Simulation summary

At the r²SCAN level, intermetallic Nb11Ru (Immm, no. 71) (+3% uniaxial strain along [010]) shows a longest distance from Nb to its first shell of neighbours of 3.485 Å and a mean transverse strain of -0.873 %.

According to r²SCAN, intermetallic Nb5Ir (Cmmm, no. 65) (at 4 GPa) has a longest distance from Nb to its first shell of neighbours of 2.827 Å and a change in volume of -1.791 %.

According to r²SCAN, the titanium hafnium niobium oxide TiHf2NbO8 (Cm, no. 8) (+2.4% uniaxial strain along [001]) has a longest distance from Nb to its first shell of neighbours of 2.085 Å and a mean transverse strain of -0.786 %.

According to HSE06, fergusonite YNbO4 (-2.25% biaxial strain in the (010) plane) has a longest distance from Nb to its first shell of neighbours of 1.904 Å and a strain normal to the (010) plane of 1.730 %.

At the r²SCAN level, Nb3FeCu (Fmmm) (-0.75% biaxial strain in the (001) plane) shows a longest distance from Nb to its first shell of neighbours of 3.200 Å and a strain normal to the (001) plane of 0.903 %.

According to r²SCAN, intermetallic Nb3W2Mo3 (Immm, no. 71) has a longest distance from Nb to its first shell of neighbours of 3.205 Å.

According to r²SCAN, intermetallic Ti4NbW3Cu4 (P-1, no. 2) (at 2.5 GPa) has a longest distance from Nb to its first shell of neighbours of 3.166 Å and a change in volume of -1.340 %.

According to r²SCAN, CrB-type NbB (Cmcm, no. 63) has a longest distance from Nb to its first shell of neighbours of 2.592 Å.

At the r²SCAN level, the barium strontium niobium oxide BaSrNb4O12 (P2/m, no. 10) (-2.4% biaxial strain in the (100) plane) shows a longest distance from Nb to its first shell of neighbours of 2.259 Å and a strain normal to the (100) plane of 3.004 %.

According to r²SCAN, TaNb2Mo8 (C2/m) (+1% biaxial strain in the (001) plane) has a longest distance from Nb to its first shell of neighbours of 3.202 Å and a strain normal to the (001) plane of -1.023 %.

According to r²SCAN, the scandium niobium oxide ScNb2O6 (P21, no. 4) (+2% uniaxial strain along [100]) has a longest distance from Nb to its first shell of neighbours of 2.080 Å and a mean transverse strain of -0.764 %.

At the r2SCAN+D3(BJ) level, NbOBrI2 (C2/m, no. 12) (+0.5% biaxial strain in the (010) plane) shows a longest distance from Nb to its first shell of neighbours of 1.928 Å and a strain normal to the (010) plane of -0.029 %.

At the r²SCAN level, Nb4Mo3Ru (Pmmm) (+2% biaxial strain in the (001) plane) shows a longest distance from Nb to its first shell of neighbours of 2.830 Å and a strain normal to the (001) plane of -1.989 %.

At the r²SCAN level, intermetallic V9Nb2 (C2/m, no. 12) (at 3 GPa) shows a longest distance from Nb to its first shell of neighbours of 2.669 Å and a change in volume of -1.551 %.

At the r2SCAN+D3(BJ) level, Nb2MoWS6Se2 (P1) shows a longest distance from Nb to its first shell of neighbours of 2.599 Å.

At the r²SCAN level, Rb2NbBr2I4 (C2/m, no. 12) (+1.5% uniaxial strain along [100]) shows a longest distance from Nb to its first shell of neighbours of 2.829 Å.

According to r²SCAN, the niobium aluminum gallium carbide Nb6AlGaC2 (Amm2, no. 38) (+1% biaxial strain in the (010) plane) has a longest distance from Nb to its first shell of neighbours of 2.203 Å and a strain normal to the (010) plane of -1.049 %.

According to r²SCAN, ordered Ta0.5Nb0.5Mo (Pmmm, no. 47) (-3% biaxial strain in the (010) plane) has a longest distance from Nb to its first shell of neighbours of 2.790 Å and a strain normal to the (010) plane of 3.477 %.

At the r²SCAN level, NbTa5Mo6 (Immm) (at 3 GPa) shows a longest distance from Nb to its first shell of neighbours of 2.772 Å and a change in volume of -1.232 %.

At the r²SCAN level, Nb4Al (Fmmm) (+1.5% uniaxial strain along [001]) shows a longest distance from Nb to its first shell of neighbours of 3.386 Å and a mean transverse strain of -0.416 %.

At the r²SCAN level, NbMoW5 (Cm) (+3% biaxial strain in the (001) plane) shows a longest distance from Nb to its first shell of neighbours of 2.836 Å and a strain normal to the (001) plane of -2.318 %.

At the r2SCAN+D3(BJ) level, PtNb2Se6 (C2/m) (at 2 GPa) shows a longest distance from Nb to its first shell of neighbours of 2.724 Å and a change in volume of -4.397 %.